First-principles data

With r2SCAN meta-GGA, we obtain for Rh2Ir7C (space group R3m) a reflectance at 58.4 nm by TDDFT of 31.5 %, a reflectance at 30.4 nm by TDDFT of 2.61 %, a depth of absorption at 58.4 nm by TDDFT of 3.5 nm and a depth of absorption at 30.4 nm by TDDFT of 12.9 nm.